DFT results

Be$_2$Cl$_4$S$_3$Se$_3$Sn$_3$(10-3) slab (space group #10) by r2SCAN meta-GGA -> specific surface energy 0.11 J m⁻²
Hf$_{11}$Ni$_{12}$Zr (space group #44) by r2SCAN meta-GGA -> average formation energy E$_f$ for a vacancy set 2.25 eV
GeIn$_{14}$MnSe$_{16}$Te$_8$ (space group #1) by r²SCAN+rVV10 (remark: the magnetic order is undecided) -> magnetic moment 0.12 μB/atom
NiRh$_2$Ti (space group #123) by r2SCAN meta-GGA -> E$_f$ -0.61 eV per atom
cubic perovskite Cl$_3$CsSn by r2SCAN meta-GGA -> bulk modulus B 26 GPa
Sr4RuO6 (space group R-3c) by HSE06 hybrid DFT -> theoretical E$_g$^dir 1.94 eV, theoretical E$_{gap}$ with SO coupling 1.86 eV
Cu$_3$ScTe$_4$Zn (space group #215) by a learned potential, on slabs that it relaxed and DFT didn't -> ⟨γ⟩_Wulff (MLIP-relaxed slabs, not DFT-relaxed) 0.52 J m⁻², relative area of the predominant {hkl} family on the equilibrium crystal shape (ECS), from MLIP-optimized slabs without DFT reoptimization 41 %, flatness of the Wulff construction from slabs optimized with a machine-learned interatomic potential and not with DFT 1, elongation of the Wulff polyhedron based on surface slabs relaxed by a machine-learned force field instead of DFT 1, Wulff particle sphericity Ψ (surface slabs relaxed by a machine-learning force field, not DFT) 0.97
P$_2$Zr (space group #12) by r2SCAN meta-GGA -> modulus of elasticity in shear 65 GPa, Young's modulus 161 GPa